According to HSE06, an Al_{Ga}-B_{Ga} pair in wurtzite gallium(III) nitride (charge +1, spin 1/2, about Cs symmetry, nucleus: N with 4 Ga at 1.95 Å, 2.98 Å from the atom with the most spin, mean of 2 alike) has a principal ¹⁴N hyperfine value (smallest in size) of 1.43 MHz, a principal ¹⁴N hyperfine value (middle in size) of 1.47 MHz, a principal ¹⁴N hyperfine value (largest in size) of 8.62 MHz and a core-polarization part of the isotropic ¹⁴N hyperfine coupling of -2.28 MHz.
According to HSE06, a Ge_{Al}-Ge_{Al} pair in wurtzite aluminium nitride (charge -1, spin 1/2, about Cs symmetry, nucleus: N with 3 Al at 1.86 to 1.89 Å and 1 Ge at 2.03 Å, 4.34 Å from the atom with the most spin, mean of 2 alike) (remark: this charge is never the stable one) has a principal ¹⁴N hyperfine value (smallest in size) of 17.0 MHz, a principal ¹⁴N hyperfine value (middle in size) of 17.1 MHz, a principal ¹⁴N hyperfine value (largest in size) of 22.6 MHz and a core-polarization part of the isotropic ¹⁴N hyperfine coupling of -1.47 MHz.